First-principles data

gaseous P(NH2), name: amidophosphorus by r2SCAN-D4//ωB97X-D3(BJ) (remark: not checked against measurements; a ground state's spin is unsure) => IP_vert 7.83 eV, adiabatic ionization potential 7.60 eV, electron affinity (vertical) 0.46 eV, adiabatic electron affinity 0.50 eV
gaseous H2S, name: hydrogen sulfide by B2GP-PLYP-D3(BJ)//ωB97X-D3(BJ) => IP_vert 10.32 eV
gaseous SiBr(NMe2), name: bromo(dimethylamido)silicon by ωB97M-V//ωB97X-D3(BJ) (remark: not checked against measurements) => IP_vert 8.98 eV, adiabatic ionization potential 8.52 eV, adiabatic electron affinity 0.33 eV, vertical detachment energy (VDE) of the anion 1.19 eV
gaseous As(NMe2)3, name: tris(dimethylamino)arsine by PBE0-D3(BJ)//ωB97X-D3(BJ) (remark: not checked against measurements) => IP_vert 7.29 eV, adiabatic ionization potential 6.97 eV
gaseous MoO2Cl2(NHMe2), name: dichloro(dimethylamine)dioxomolybdenum by ωB97M-V//ωB97X-D3(BJ) (remark: not checked against measurements) => IP_vert 10.68 eV, adiabatic ionisation energy (cation relaxes to weakly associated fragments) 8.60 eV, electron affinity (vertical) 1.76 eV, adiabatic electron affinity 2.33 eV, vertical detachment energy (VDE) of the anion 2.74 eV
gaseous Li(dmae), name: (2-dimethylaminoethoxo)lithium by CCSD(T)//ωB97X-D3(BJ) (remark: not checked against measurements) => IP_vert 7.77 eV, adiabatic ionization potential 7.40 eV
gaseous CHF2I, name: difluoroiodomethane by B2GP-PLYP-D3(BJ)//ωB97X-D3(BJ) => IP_vert 10.12 eV, adiabatic ionization potential 9.84 eV
gaseous SnCl2(NEt2), name: dichloro(diethylamido)tin by ωB97M-V//ωB97X-D3(BJ) (remark: not checked against measurements) => IP_vert 8.71 eV, adiabatic ionisation energy (cation relaxes to weakly associated fragments) 6.00 eV, electron affinity (vertical) 2.48 eV, adiabatic electron affinity 3.06 eV, vertical detachment energy (VDE) of the anion 3.68 eV